Computed values

[r²SCAN shifted to the HSE06 gap] monoclinic AgVO2F2 (P21/m, #11): refractive index at 589 nm (at 25° from a) = 2.12, refractive index at 589 nm (at 42° from c) = 2.37, refractive index at 589 nm (along b) = 2.45
[r²SCAN+rVV10] orthorhombic ordered Cd0.25Zn0.75Se (Amm2, #38): mean electron mass = 0.13 m_e